DFT results

formula & symmetry & system & method & remark & lowest zone-center optical phonon frequency (negative if imaginary) [cm⁻¹] \\
\hline
monoclinic H2 Na2 Te1 & C2/c & - & PET-OMat-S (machine-learned potential) & - & 37.11 \\
TaRhNi4 & F-43m & - & PET-OMat-S (machine-learned potential) & - & 109.2 \\
Nb6GaBi & Pm-3 & - & N12 & - & 87.02 \\
hexagonal RbCdCO$_3$H & P$\bar{6}$m2 & - & GGA-PBEsol & - & -229.8 \\
cubic Ag1 S8 Sc5 & F$\bar{4}$3m & - & SevenNet-l3i5 (machine-learned potential) & - & 75.13 \\
NbPt & P4/nmm & - & SevenNet-l3i5 (machine-learned potential) & - & 69.36 \\
tetragonal Ag1 Br5 Cl1 Cs2 Si1 & I4mm & - & HSE06 & doubtful: this method may have relaxed the cell to another structure than the given one & 33.00 \\
cubic Fe1 Ru1 Ta1 Tl1 & F$\bar{4}$3m & - & GGA-PBEsol & - & 129.6 \\
UNi4Al & F-43m & +3% biaxial strain in the (001) plane & HSE06 & - & -74.21 \\
monoclinic C2 F2 O4 Xe1 & C2/m & at 1.5 GPa & PET-OMat-S+D3(BJ) (machine-learned potential) & - & 73.94 \\
tetragonal Co1 In6 La1 & P4/mmm & - & GGA-PBEsol & - & 25.82 \\
tetragonal Ni1 Ta5 & P4/mmm & - & EAM (force field) & - & 67.17 \\